First-principles data

ωB97M-V//r2SCAN+rVV10 run on amorphous HfO2 with 6.7 OH per nm², reaction C4H11O3Si* + H2O → Si(nBu)(OH)3 + OH* at a full inhibitor layer of butyltrihydroxysilane (bound by Si(nBu)(OH)3 + OH* → SiC4H11O3* + H2O; 4.2 per nm²), 1.19 nm² cell (remark: r2SCAN+rVV10 missed its lab check on layers' densities and losses; one patch of a glass that a learned potential made; the reference surface relaxed to a lower form) finished: reaction energy (from the separated reactants to the adsorbed products) = -0.07 eV, reaction energy (from the separated reactants to the separated products) = 1.43 eV, desorption energy of the gaseous product = 1.51 eV